bare Cu(111), S atom (bonded to H and C, and to Cu of the surface) of intact adsorbed HexSH, coverage 0.67 per nm² | r2SCAN on r2SCAN+rVV10 geometries | initial-state Bader charge of S (no core hole): 0.01 e | Q_Bader of S (final state, incl. core-hole charge): -0.12 e | gain in QTAIM electron population of the adsorbate due to the core hole (exaggerates the charge transfer): 0.57
uncovered (110) face of molybdenum, S atom (bonded to 4 Mo of the surface) of reacted SF4 (split into S (on Mo) and 4 × F (on Mo)), coverage = 0.89/nm2 | r2SCAN on r2SCAN+rVV10 geometries (remark: other products may be lower) | initial-state Bader charge of S (no core hole): -0.85 e | Q_Bader of S (final state, incl. core-hole charge): -0.64 e | gain in QTAIM electron population of the adsorbate due to the core hole (exaggerates the charge transfer): 0.81
zinc-blende ZnS (space group F-43m), Cu on Zn's site, charge -1, atom: S with 3 Zn at 2.30 Å and 1 Cu at 2.31 Å, 2.3 Å from the defect | r2SCAN | ground-state partial charge on sulfur from Bader analysis: -0.92 e | change in S Bader charge relative to the perfect crystal: 0.02 e
2H-aluminium nitride, complex formed by a S atom occupying a N lattice site and a Ga atom occupying an Al lattice site, charge +1, atom: S with 3 Al at 2.20 to 2.26 Å and 1 Ga at 2.23 Å, part of the defect | r2SCAN | ground-state partial charge on sulfur from Bader analysis: -1.52 e